Simulation summary

CsAgUSe3 (Cmcm) by r2SCAN+rVV10 => E<sub>f</sub> -1.31 eV per atom
AlAsI<sub>4</sub>Br<sub>2</sub> (#2) by r2SCAN+rVV10 => volume per atom 36.7 Å³/atom
CaGe<sub>38</sub>TcTe<sub>8</sub>Se<sub>32</sub> (#1) by r²SCAN => computed E<sub>g</sub> 0.66 eV
NaLi<sub>5</sub>Mg<sub>2</sub>V<sub>8</sub>B<sub>18</sub>F<sub>2</sub> (#156) by r²SCAN => volume per atom 9.9 Å³/atom
KGdHfO<sub>4</sub> (#63) by r²SCAN => E<sub>f</sub> -3.36 eV per atom
NiCuBi<sub>6</sub> (#31) by r²SCAN => crystal density 10.10 g/cc, energy relative to competing phases 89 meV/atom, atomisation energy per atom 2.69 eV per atom, Fermi-level density of states 0.30 per eV per atom
Li<sub>7</sub>Ag<sub>2</sub>As<sub>3</sub> (#9) by r²SCAN => shear modulus G 29 GPa, elastic modulus 72 GPa
Mg<sub>3</sub>GeS<sub>4</sub> (#59) by HSE06 => computed minimum direct energy gap 1.99 eV, computed band gap with SOC 1.97 eV, crystal density 2.59 g/cc, energy relative to competing phases 145 meV/atom
Ag<sub>2</sub>CdSn<sub>3</sub>Se<sub>2</sub>S<sub>6</sub> (#166) by r2SCAN+rVV10 => net spin moment 0.00 μB per atom
SrSc8Hf9N18 (P-31m) by r²SCAN => E<sub>f</sub> -2.02 eV per atom
CuTaSe<sub>2</sub> (#186) by r²SCAN => bulk modulus B<sub>0</sub> 112 GPa
Cs<sub>2</sub>MgSiS<sub>4</sub> (#15) by HSE06 => computed E<sub>g</sub> 3.65 eV